Computed values

At the a mean-field microkinetic model on rev-vdW-DF2 (worse than guessing on published processes) level, thermal ALD of Ru on Ru(0001) from Ru(cod)(CO)3, then O2, then NH3 (doses: 10 Pa for 2 s then 100 Pa for 10 s then 100 Pa for 10 s, with 5 s purges, cod: 1,5-cyclooctadiene) (remark: this model missed its lab check; the model has no sink for the precursor's carbon, so any that stays limits growth; self-limited growth) shows a net Ru GPC at 400 °C of 2.4 atoms/nm².